DFT results

r2SCAN ΔSCF on r2SCAN+rVV10 geometries run on monoclinic HfO2(001) hydroxylated to 7.6 bridged OH groups/nm², Cl atom (in Cl5Si2; bonded to Si; Cl-Si 2.23 Å) of the adsorbed product of the step O-H* + Si2Cl6 → O-Si(SiCl3)Cl2* + HCl (SiCl3 = trichlorosilyl), areal coverage of 0.95 per square nanometer (remark: its lab check passed, but had no case like this; the product may have lower forms) finished: Cl 2p3/2 binding energy (referenced to the vacuum level of the adsorbate-free surface, calibrated to one measured line) = 203.19 eV
r2SCAN+rVV10//rev-vdW-DF2 run on breakdown of SiHN(CH3)2 already adsorbed on Si/Ti-terminated Ti5Si3(0001) into N(CH3)2* and SiH* (remark: not checked against measurements; run without spin, with rev-vdW-DF2's change with spin added; the program warned about an electronic state) finished: surface reaction energy ΔE, each adsorbate in its own cell = -0.05 eV
RPBE//rev-vdW-DF2 run on reaction SiH3CH3* → SiH2CH3* + H* on Si-terminated CoSi2(111) precovered with 2.7 Me-amd per nm², 1.49 nm² cell, Me-amd: N,N'-dimethylacetamidinate (remark: the layer has a lower arrangement that the search missed; counts from the reactant's rearranged layer; the top may be too high, as its layer is in a higher form than the reactant's) finished: ETS relative to the gas-phase reactant = 1.80 eV
DFT (r2SCAN) run on amorphous mixed oxide of indium, gallium and zinc in the atomic proportions 1:4:1, O atom (bonded to 1 In, 1 Ga and 1 Zn at 1.81 to 2.01 Å), defect-free, melt-quenched sample 3 (remark: such values missed their lab check; a learned potential made the glass) finished: nuclear quadrupole coupling constant C_Q of ¹⁷O = 5.25 MHz, EFG asymmetry parameter η = 0.78
optB88-vdW//rev-vdW-DF2 run on dissociation of adsorbed SiICH3 into adsorbed SiCH3 and I on Mo/Si-terminated tetragonal MoSi2(110) (remark: the same calculation in rev-vdW-DF2 missed its lab check; the saddle has no imaginary mode on a rigid slab) finished: Ea from the adsorbed reactant = 0.01 eV
DFT (r2SCAN) run on α-quartz GeO2 in P3121, Pd migration by the interstitial mechanism, path: the lowest for long-range travel along one line, charge +2 (remark: a rival form or path lies close; not checked against measurements) finished: volume of migration, defined as +∂Em/∂p = 8.5 Å3, rate of change of the diffusion barrier with equibiaxial tensile strain in the (001) plane = -11 meV/%, min. dE_m/dε over orientations (uniaxial stress ∥ [100], tensile ε > 0) = -12 meV/%, upper limit over orientations of the slope of hopping barrier versus tensile strain, uniaxial loading along [100] = 7 meV/%
LAK on r2SCAN geometries run on amorphous Ga-Zn oxide (Ga:Zn = 5:1), O atom (bonded to 3 Ga; 3.53 Å from the defect) at interstitial H (charge +1; as a hydroxyl; nearest metals Ga at 2.4 Å, Ga at 2.5 Å, Ga at 2.7 Å, Ga at 3.1 Å and Ga at 3.4 Å) (remark: such values missed their lab check; a learned potential made the glass; includes a lasting rearrangement of the glass) finished: nuclear quadrupole coupling constant C_Q of ¹⁷O = 6.21 MHz
r2SCAN on r2SCAN+rVV10 geometries run on Si0.5Ge0.5(100)-2×1 with 1 ML of H (one on every dimer atom), surface Si atom (bonded to 3 Ge, and to Si of the adsorbate; level with the adsorbate-free surface's top heavy atom) beside the adsorbed product of the step Si-H* + SiH2(NEt2)2 → Si-SiH2(NEt2)* + HNEt2, areal coverage of 0.82 per square nanometer (remark: one random arrangement of the alloy; the product may have lower forms) finished: ground-state q_Bader(Si) = 0.09 e, final-state Bader charge of Si, including the core-hole charge = -0.83 e
DFT (r2SCAN) run on Ag, migration of the Mn_Ag–V_Ag pair, path: the lowest for long-range travel finished: barrier height for migration = 0.63 eV
ωB97M-V/C-PCM//B3LYP-D4 run on hydrolytic Si–O bond scission by water alone in aqueous SiF3-OTi(OH)3 (a molecular model of titanium silicate), alternative associative route rather than the lowest found, in neat water with 3 additional explicit waters (remark: this method missed its lab check; the metal has fewer neighbors than in many solids, so may react far more easily than its film; the metal may hold too few waters; forms with a further bridge, which can be much lower, were left out) finished: effective activation Gibbs energy at 25 °C (maximum rise above the lowest preceding minimum, reactants included) = 57.2 kJ/mol
DFT (r2SCAN) run on amorphous mixed oxide of indium, gallium and zinc in the atomic proportions 2:1:2, In atom (bonded to 6 O; to 5 O without the defect; 3.91 Å from the defect) at an O vacancy holding one H (charge -1; as H on metal; the missing O was bonded to 2 In and 1 Ga; nearest metals Ga at 1.6 Å, In at 1.6 Å, In at 2.8 Å, Ga at 3.2 Å and Zn at 3.5 Å) (remark: not checked against measurements; a learned potential made the glass; it may ionize in a larger cell; metals trap two of the electrons, and in HSE06 such forms are almost never as stable as charge +1; without the cell's charged background, about 0.2 eV higher per unit of positive charge; with the core hole its sign may differ) finished: initial-state In 1s core-level shift (CLS) from the mean In binding energy in the defect-free film = 0.08 eV, initial-state In 1s core-level shift (CLS) from the same atom's binding energy in the pristine structure = 0.23 eV
RPBE on rescaled r2SCAN geometries run on W2N in I41/amd, #141, freestanding 0.57-nm-diameter nanowire oriented along the [100] direction, 9-atom W6N3 repeat unit, axial transport at 300 K (remark: not checked against measurements; partly reconstructed from the ideal cut; very sensitive to the Fermi level) finished: ballistic conductance at E − EF = -0.2 eV = 1.63 G₀, ballistic conductance at E − EF = -0.1 eV = 0.798 G₀, ballistic conductance at E − EF = +0.1 eV = 1.20 G₀, ballistic conductance at E − EF = +0.2 eV = 1.07 G₀
HSE06 (partly with r2SCAN force constants) + T-matrix and Boltzmann transport run on ZnInGaO4 in R3m, Sb on Ga's site, ordered model, charge +2, no free-carrier scattering, 1e20 defects/cm³, 300 K, relaxation-time approximation (remark: the same calculation in r2SCAN missed its lab check on dopants that give free carriers; the defect's scattering is probably a little low; the real, disordered material conducts heat much less well) finished: phonon MFP at 50% thermal conductivity accumulation = 180 nm
RPBE//rev-vdW-DF2 run on surface reaction AlHF2_ads → AlHF_ads + F_ads on RuAl(110), Al/Ru termination (remark: this method puts whole depositions too far uphill) finished: surface reaction energy ΔE, each adsorbate in its own cell = 0.56 eV
r2SCAN-D4/SMD//B3LYP-D4 run on splitting of the Si–Si linkage in SiH2F-SiH3 (a molecular model of silicon) by the combined action of HF and H3O⁺ in water, associative route in 1 M pre-associated etchant with 3 extra explicit solvent waters (remark: this method missed its lab check; in ωB97M-V/SMD it lies below a neighboring minimum, so is no barrier from that side) finished: G(TS1) − G(separated reactants) for Si–F bond formation with H transfer at 25 °C = 43.6 kJ/mol
r2SCAN+rVV10 run on a-Ta2O5 (4.7 OH/nm²), etch step *Ta + *OH + HF(g) + HF(g) → *Ta-F + HF(g) + H2O(g) (HF turning OH into H2O, with a second HF as the proton's relay), at a site with one Ta that starts bonded to O at 1.88, O at 1.89, O at 1.90, O at 1.91 and O at 2.05 Å, 1.27 nm² cell (remark: one patch of a glass that a learned potential made; the surface is metastable, as it has a lower form) finished: ZPE correction to Ea (adsorbed state → TS) = 0.03 eV, zero-point vibrational energy (ZPVE) contribution to the transition state energy relative to isolated reactants = 0.17 eV, ZPE correction to the coadsorption energy of both molecules before reaction = 0.15 eV, zero-point correction ΔE_ZPE to the energy of reaction from isolated reactants to isolated products = 0.04 eV